Simulation summary

AlB2-type CaGa2 [P6/mmm]
functional: DFT (r2SCAN)
theoretical density: 4.353 g/cm3
mean nearest-neighbour distance: 2.730 angstrom
lattice parameter along the a axis: 4.244 angstrom
cell length c: 4.391 angstrom
average Ca-site bond length (12 nearest neighbors): 3.290 angstrom
lab value: a = 4.323, c = 4.323 Å (AlB2 type)

InHgO [P4/mmm]
functional: DFT (PBEsol)
theoretical density: 9.713 g/cm3
mean nearest-neighbour distance: 2.420 angstrom
lattice parameter along the a axis: 3.413 angstrom
cell length c: 4.865 angstrom
average Hg-site bond length (4 nearest neighbors): 2.413 angstrom

RbSrBi [Imm2]
functional: DFT (PBEsol)
theoretical density: 5.002 g/cm3
mean nearest-neighbour distance: 3.478 angstrom
lattice parameter along the a axis: 4.770 angstrom
length of lattice vector b: 5.651 angstrom
cell length c: 18.82 angstrom
average distance from the Rb site to its first coordination shell: 3.736 angstrom

In3AlP2N2 [Ima2]
functional: DFT (PBE)
theoretical density: 4.925 g/cm3
mean nearest-neighbour distance: 2.174 angstrom
lattice parameter along the a axis: 7.591 angstrom
length of lattice vector b: 7.590 angstrom
cell length c: 10.80 angstrom

HfWS5 [I4mm]
functional: DFT (PBE)
theoretical density: 3.544 g/cm3
mean nearest-neighbour distance: 2.295 angstrom
lattice parameter along the a axis: 6.508 angstrom
cell length c: 11.56 angstrom
average S-site bond length (2 nearest neighbors): 2.361 angstrom

HfSnP2I2 [Pm]
functional: PBE+D3(BJ)
theoretical density: 6.151 g/cm3
mean nearest-neighbour distance: 2.682 angstrom
lattice parameter along the a axis: 6.069 angstrom
length of lattice vector b: 3.873 angstrom
cell length c: 7.042 angstrom
conventional-cell β: 91.30 degrees

Zr2SSe3 [P3m1]
functional: rev-vdW-DF2
theoretical density: 5.114 g/cm3
mean nearest-neighbour distance: 2.653 angstrom
lattice parameter along the a axis: 3.738 angstrom
cell length c: 12.12 angstrom
average Zr-site bond length (6 nearest neighbors): 2.664 angstrom

Ge2Zn2SeTe3 [P4/mmm]
functional: DFT (PBE)
theoretical density: 6.259 g/cm3
mean nearest-neighbour distance: 2.787 angstrom
lattice parameter along the a axis: 4.127 angstrom
cell length c: 11.49 angstrom
average Zn-site bond length (6 nearest neighbors): 2.903 angstrom

Ni2NBr [P-6m2]
functional: DFT (PBEsol)
theoretical density: 7.246 g/cm3
mean nearest-neighbour distance: 2.203 angstrom
lattice parameter along the a axis: 3.017 angstrom
cell length c: 6.141 angstrom
average N-site bond length (6 nearest neighbors): 2.060 angstrom

ScIn2Ga3N6 [P31m]
functional: DFT (PBEsol)
theoretical density: 5.959 g/cm3
mean nearest-neighbour distance: 1.989 angstrom
lattice parameter along the a axis: 5.772 angstrom
cell length c: 5.485 angstrom
average Ga-site bond length (4 nearest neighbors): 1.993 angstrom

TaTi3Si4 [Pmmm]
functional: DFT (PBEsol)
theoretical density: 6.256 g/cm3
mean nearest-neighbour distance: 2.586 angstrom
lattice parameter along the a axis: 3.555 angstrom
length of lattice vector b: 4.316 angstrom
cell length c: 7.557 angstrom
average Ta-site bond length (12 nearest neighbors): 2.763 angstrom

face-centered cubic columbium
functional: DFT (PBEsol)
theoretical density: 8.544 g/cm3
mean nearest-neighbour distance: 2.945 angstrom
lattice parameter along the a axis: 4.165 angstrom
average Nb-site bond length (12 nearest neighbors): 2.945 angstrom
lab value: Nb (cubic, Im-3m): density = 8.55 g/cm³

FeCoSi4 [Imma]
functional: DFT (PBE)
theoretical density: 4.861 g/cm3
mean nearest-neighbour distance: 2.325 angstrom
lattice parameter along the a axis: 7.599 angstrom
length of lattice vector b: 10.76 angstrom
cell length c: 7.595 angstrom

TiTa [Pm-3m]
functional: DFT (PBEsol)
theoretical density: 11.29 g/cm3
mean nearest-neighbour distance: 2.796 angstrom
lattice parameter along the a axis: 3.229 angstrom
smallest separation between any titanium atom and another atom: 2.796 angstrom

PtInSn [F-43m], +3.6% uniaxial strain along [001]
functional: DFT (PBEsol)
theoretical density: 10.73 g/cm3
mean nearest-neighbour distance: 2.784 angstrom
shortest In nearest-neighbour distance: 2.784 angstrom
maximum first-shell bond length around indium: 2.784 angstrom
average transverse strain: -1.247 %

HfZrC2 [Fd-3m]
functional: DFT (PBEsol)
theoretical density: 9.771 g/cm3
mean nearest-neighbour distance: 2.315 angstrom
lattice parameter along the a axis: 9.278 angstrom

BeZnS2 [I-42d]
functional: DFT (PBE)
theoretical density: 3.362 g/cm3
mean nearest-neighbour distance: 2.182 angstrom
lattice parameter along the a axis: 5.185 angstrom
cell length c: 10.18 angstrom
average S-site bond length (2 nearest neighbors): 2.127 angstrom

NaCuBr2 [R-3m]
functional: DFT (r2SCAN)
theoretical density: 4.587 g/cm3
mean nearest-neighbour distance: 2.766 angstrom
lattice parameter along the a axis: 3.979 angstrom
cell length c: 19.51 angstrom
average Cu-site bond length (6 nearest neighbors): 2.714 angstrom

FeIr6Co [P4/mmm]
functional: DFT (PBE)
remark: not the ground state; doubtful
theoretical density: 19.08 g/cm3
mean nearest-neighbour distance: 2.691 angstrom
lattice parameter along the a axis: 3.808 angstrom
cell length c: 7.609 angstrom
average Co-site bond length (12 nearest neighbors): 2.691 angstrom

ScGa3N4 [Pm-3m], +1.5% biaxial strain in the (110) plane
functional: DFT (PBEsol)
theoretical density: 6.299 g/cm3
mean nearest-neighbour distance: 2.162 angstrom
shortest Sc nearest-neighbour distance: 2.162 angstrom
maximum first-shell bond length around scandium: 2.186 angstrom
(110) out-of-plane strain: -0.734 %

CuZn5O6 [P-4m2]
functional: DFT (PBE)
theoretical density: 5.470 g/cm3
mean nearest-neighbour distance: 1.997 angstrom
lattice parameter along the a axis: 3.264 angstrom
cell length c: 13.86 angstrom
average Cu-site bond length (4 nearest neighbors): 1.991 angstrom

TlAg2AsO4 [I-42m]
functional: DFT (PBE)
theoretical density: 6.979 g/cm3
mean nearest-neighbour distance: 2.046 angstrom
lattice parameter along the a axis: 5.915 angstrom
cell length c: 7.604 angstrom
average Tl-site bond length (8 nearest neighbors): 3.040 angstrom

BaSrHfZrO6 [F-43m]
functional: DFT (PBEsol)
theoretical density: 6.890 g/cm3
mean nearest-neighbour distance: 2.239 angstrom
lattice parameter along the a axis: 8.289 angstrom
average Zr-site bond length (6 nearest neighbors): 2.080 angstrom

WTaSe2Te2 [P-6m2]
functional: r2SCAN+D3(BJ)
theoretical density: 9.096 g/cm3
mean nearest-neighbour distance: 2.665 angstrom
lattice parameter along the a axis: 3.474 angstrom
cell length c: 13.59 angstrom
average Ta-site bond length (6 nearest neighbors): 2.759 angstrom

HfTiTe4 [P-3m1]
functional: PBE+D3(BJ)
theoretical density: 7.594 g/cm3
mean nearest-neighbour distance: 2.812 angstrom
lattice parameter along the a axis: 3.793 angstrom
cell length c: 12.93 angstrom
average Te-site bond length (3 nearest neighbors): 2.812 angstrom

LiSn2SbBr8 [P4mm]
functional: rev-vdW-DF2
theoretical density: 3.531 g/cm3
mean nearest-neighbour distance: 2.724 angstrom
lattice parameter along the a axis: 5.607 angstrom
cell length c: 15.04 angstrom
average distance from the Li site to its first coordination shell: 2.403 angstrom

Ca3Hf3Cd2C2 [P-4m2]
functional: DFT (r2SCAN)
theoretical density: 7.087 g/cm3
mean nearest-neighbour distance: 2.511 angstrom
lattice parameter along the a axis: 4.673 angstrom
cell length c: 9.705 angstrom
average Cd-site bond length (12 nearest neighbors): 3.348 angstrom

Sn8SSe3Te4 [C2/m]
functional: DFT (PBEsol)
theoretical density: 6.355 g/cm3
mean nearest-neighbour distance: 2.990 angstrom
lattice parameter along the a axis: 14.88 angstrom
length of lattice vector b: 8.629 angstrom
cell length c: 7.472 angstrom
conventional-cell β: 109.6 degrees

ScInN2 [C2/m]
functional: DFT (PBEsol)
theoretical density: 6.542 g/cm3
mean nearest-neighbour distance: 2.238 angstrom
lattice parameter along the a axis: 10.19 angstrom
length of lattice vector b: 4.575 angstrom
cell length c: 9.154 angstrom
conventional-cell β: 116.7 degrees

rock-salt YN [Fm-3m], +0.8% biaxial strain in the (001) plane
functional: DFT (r2SCAN)
theoretical density: 5.755 g/cm3
mean nearest-neighbour distance: 2.438 angstrom
shortest N nearest-neighbour distance: 2.438 angstrom
maximum first-shell bond length around nitrogen: 2.468 angstrom
(001) out-of-plane strain: -0.409 %
lab value: unstrained YN (cubic, Fm-3m): density = 5.87 g/cm³

Sr6GaAs5 [P63/mcm]
functional: DFT (PBEsol)
theoretical density: 4.049 g/cm3
mean nearest-neighbour distance: 2.828 angstrom
lattice parameter along the a axis: 7.765 angstrom
cell length c: 15.24 angstrom
average distance from the As site to its first coordination shell: 2.922 angstrom

Bi2SbSe3 [P3m1]
functional: PBE+D3(BJ)
theoretical density: 7.590 g/cm3
mean nearest-neighbour distance: 2.906 angstrom
lattice parameter along the a axis: 4.174 angstrom
cell length c: 22.52 angstrom
average distance from the Se site to its first coordination shell: 2.999 angstrom